Simulation summary

Compound, Symmetry, Case, Method, Result
Pb2SnTiO6, #99, pressure: 3 GPa, HSE06 hybrid DFT, theoretical band gap 2.93 eV
NiCu7, C2/m, -, GFN1-xTB (tight binding), lowest optical phonon frequency at Γ (imaginary shown as negative) 74.79 cm-1
ScAlSb2, P3m1, -, DFT (PBE), "mass density 3.940 g/cc; mean nearest-neighbor separation 2.739 Å; unit-cell parameter a 4.489 Å; length of lattice vector c 7.618 Å; ⟨dNN⟩ (Sb site, 4-fold coordination) 2.787 Å"
SrFe3V4O12, #12, -, PBE+U, volume 10.7 Å3/atom